Calculated properties

monoclinic ordered Cu$_2$ZnSnSe$_{0.5}$S$_{3.5}$ [Cm], pair in the middle configuration by DFT (r2SCAN) (remark: doubtful) => calculated widest gap near the Fermi level 0.632 eV
tetragonal Sc$_4$AsS$_3$ [I4/mmm] by BEEF-vdW (remark: doubtful: it includes the strain energy of another functional's geometry) => energy of formation -1.77 eV per atom
ordered In$_{0.5}$Ga$_{0.5}$Bi, (110) thin film, thickness: approx. 13 Å, indexing: ordered cell by DFT (PBEsol) => work function 4.06 eV
rocksalt tantalum monocarbide [Fm-3m], Fe incorporated on the Ta sublattice, 1 of 16 replaced by hybrid DFT (HSE06) (remark: doubtful) => net spin moment of the cell 4.19 μB
orthorhombic Ni$_6$Pd$_3$FeMn$_2$ [Amm2], neutral Ni vacancy (next to 2 Fe, 2 Mn, 4 Ni and 4 Pd), 24-atom supercell, referenced to the pure elements by DFT (PBEsol) => defect formation energy 1.80 eV
rhombohedral Al$_3$Ga$_4$N$_7$ [R3m] by vdW-DF-cx => calculated widest gap near the Fermi level 2.360 eV, calculated gap between filled and empty levels 2.360 eV
tetragonal Al$_2$Ru$_3$Mo [P4/mmm], (1 1 0)-oriented surface, 8.4 Å thick film by DFT (r2SCAN) => work function 4.76 eV
Bi$_2$InY, (110) thin film, t ≈ 9 Å, outermost Y atoms replaced with Lu by hybrid DFT (HSE06) => calculated band gap 0.00 eV